Simulation summary

When rock-salt silicon carbide is calculated with PET-MAD-S 1.6 (machine-learned potential), the formation energy is 0.45 eV/atom. Experiment gives SiC (β, cubic, F-43m) a formation enthalpy of -65.3 kJ/mol (298 K).